Calculated properties

With DFT (PBE), we obtain for intermetallic Fe$_3$Co$_4$Pd$_5$ (space group Pmmm) (on the lattice of Fe3Co4Ni5) a net magnetic moment μ of 1.37 Bohr magnetons per atom.